First-principles data

Task: estimate the GGA-PBEsol result for the (111) In$_{2}$Y$_{6}$N surface (Fm$\bar{3}$m, cubic) (5.5 Å film).
Answer: density of states within about 0.2 eV of the Fermi level 1.276 states/eV per atom

Task: estimate the HSE12s result for RhPt2B (Pmmn).
Answer: density of states within about 0.2 eV of the Fermi level 0.440 states/eV per atom

Task: estimate the r2SCAN+SOC result for the (110) Cu$_{2}$PdPt surface (Fm$\bar{3}$m, cubic) (10.5 Å film).
Answer: density of states within about 0.2 eV of the Fermi level 1.083 states/eV per atom

Task: estimate the r²SCAN result for the (001) Sc$_{5}$S$_{2}$ surface (C2/c, monoclinic) (12.4 Å film).
Answer: density of states within about 0.2 eV of the Fermi level 1.092 states/eV per atom

Q: What does r2SCAN+SOC give for the (010) Ga$_{2}$Pd$_{6}$Sc surface (C2/m, monoclinic) (6.7 Å film)?
A: The density of states within about 0.2 eV of the Fermi level is 0.407 states/eV per atom.

Task: estimate the GGA-PBEsol result for the (100) surface of MoPt5 (Cmmm) (7.8 Å film).
Answer: density of states within about 0.2 eV of the Fermi level 1.025 states/eV per atom

Q: What does r²SCAN give for CrTa$_{5}$ (Cmmm, orthorhombic)?
A: The density of states within about 0.2 eV of the Fermi level is 1.131 states/eV per atom.

Q: What does HISS give for In$_{5}$Sr (Cmmm, orthorhombic)?
A: The density of states within about 0.2 eV of the Fermi level is 0.323 states/eV per atom.

Task: estimate the MVS result for the (100) Al$_{8}$Ti surface (I4/mmm, tetragonal) (8.6 Å film) (remark: doubtful).
Answer: density of states within about 0.2 eV of the Fermi level 0.582 states/eV per atom

Q: What does optB86b-vdW give for a (100) film of SrPd4Si4 (about 8 Å thick (on the ordered crystal's own axes), with Pt for the outermost Pd)?
A: The density of states within about 0.2 eV of the Fermi level is 0.354 states/eV per atom.

Task: estimate the rVV10 result for the (110) Zr$_{4}$CN$_{3}$ surface (P4/mmm, tetragonal) (6.9 Å film) (remark: doubtful).
Answer: density of states within about 0.2 eV of the Fermi level 0.254 states/eV per atom

Q: What does GGA-PBEsol give for the (100) RuRb$_{2}$Cl$_{4}$Br$_{2}$ surface (I4/mmm, tetragonal) (14.2 Å film)?
A: The density of states within about 0.2 eV of the Fermi level is 0.663 states/eV per atom, the spin polarisation near the Fermi level is -99.90 % and the largest spin moment on one atom is 1.335 μB.

Q: What does HSE06 give for the (100) MoV surface (Pmmn, orthorhombic) (9.2 Å film)?
A: The density of states within about 0.2 eV of the Fermi level is 0.714 states/eV per atom.

Q: What does GGA-PBEsol give for the (010) surface of Mo2C (Pnnm) (5.2 Å film)?
A: The density of states within about 0.2 eV of the Fermi level is 0.891 states/eV per atom.

Task: estimate the GGA-PBEsol result for the (001) NbSrO$_{3}$ surface (Pnma, orthorhombic) (8.5 Å film).
Answer: density of states within about 0.2 eV of the Fermi level 0.401 states/eV per atom

Task: estimate the OFR2 result for GeSiC (I$\bar{4}$m2, tetragonal).
Answer: density of states within about 0.2 eV of the Fermi level 0.131 states/eV per atom

Task: estimate the GGA-PBEsol result for the (110) PdMoHf$_{2}$ surface (P4/mmm, tetragonal) (7.0 Å film).
Answer: density of states within about 0.2 eV of the Fermi level 1.175 states/eV per atom

Q: What does GGA-PBEsol give for NbMoPt4 (Pmmm)?
A: The density of states within about 0.2 eV of the Fermi level is 0.583 states/eV per atom.

Task: estimate the GGA-PBEsol result for the (100) surface of LaScTiIr2 (I-4m2) (4.3 Å film).
Answer: density of states within about 0.2 eV of the Fermi level 0.928 states/eV per atom

Task: estimate the HSE06 result for the (100) RuMnLaP$_{2}$ surface (I$\bar{4}$m2, tetragonal) (6.0 Å film).
Answer: density of states within about 0.2 eV of the Fermi level 0.351 states/eV per atom, spin polarisation near the Fermi level 19.96 % and largest spin moment on one atom 3.632 μB

Task: estimate the r²SCAN result for the (100) Au$_{2}$CoLa$_{5}$ surface (Pbam, orthorhombic) (13.5 Å film).
Answer: density of states within about 0.2 eV of the Fermi level 0.966 states/eV per atom

Task: estimate the r²SCAN result for a (001) film of InVO4 (about 7 Å thick, with Se for the outermost O).
Answer: density of states within about 0.2 eV of the Fermi level 0.320 states/eV per atom, spin polarisation near the Fermi level 78.22 % and largest spin moment on one atom 1.216 μB

Task: estimate the optB88-vdW result for the (10-10) surface of Sc4Rh2NiGa (R-3m) (5.2 Å film).
Answer: density of states within about 0.2 eV of the Fermi level 0.815 states/eV per atom

Task: estimate the HISS result for NdIr$_{2}$Ge$_{2}$ (P4/nmm).
Answer: density of states within about 0.2 eV of the Fermi level 0.402 states/eV per atom, spin polarisation near the Fermi level -2.02 % and largest spin moment on one atom 3.038 μB

Task: estimate the r²SCAN result for the (100) NiPdP surface (P4/nmm, tetragonal) (7.1 Å film).
Answer: density of states within about 0.2 eV of the Fermi level 0.476 states/eV per atom

Task: estimate the r²SCAN result for the (110) surface of AgAuPdSn (F-43m) (13.8 Å film).
Answer: density of states within about 0.2 eV of the Fermi level 0.332 states/eV per atom

Task: estimate the r2SCAN+D3(BJ)+SOC result for the (110) surface of NbRu3Ge2 (P4/mmm) (4.2 Å film).
Answer: density of states within about 0.2 eV of the Fermi level 0.938 states/eV per atom

Q: What does v2-sregTM give for V3W (Cmcm)?
A: The density of states within about 0.2 eV of the Fermi level is 1.324 states/eV per atom.

Q: What does HSEsol give for the (11$\bar{2}$0) Au$_{2}$MgCa surface (R$\bar{3}$m, rhombohedral) (11.6 Å film)?
A: The density of states within about 0.2 eV of the Fermi level is 0.327 states/eV per atom.

Task: estimate the r²SCAN result for the (110) AgPd$_{2}$V surface (P4/mmm, tetragonal) (7.8 Å film) (remark: doubtful).
Answer: density of states within about 0.2 eV of the Fermi level 0.826 states/eV per atom

Q: What does HSE12s give for Cu$_{2}$NbZr$_{3}$ (P4/mmm, tetragonal)?
A: The density of states within about 0.2 eV of the Fermi level is 1.089 states/eV per atom.

Task: estimate the r2SCAN+rVV10 result for the (100) CoTi$_{2}$ surface (I4/mcm, tetragonal) (8.7 Å film).
Answer: density of states within about 0.2 eV of the Fermi level 1.054 states/eV per atom